DFT results

- wurtzite CdSe [P6₃mc, no. 186], -0.8% biaxial strain parallel to (0001): PBEsol E_strained − E_unstrained 1.089 meV/atom, mean in-plane normal stress in the tension-positive convention -0.669 GPa
- ZnCdMgO₃ [P3̄m1, no. 164], -1% biaxial strain parallel to (112̄0): PBEsol E_strained − E_unstrained 2.091 meV/atom, mean in-plane normal stress in the tension-positive convention -2.799 GPa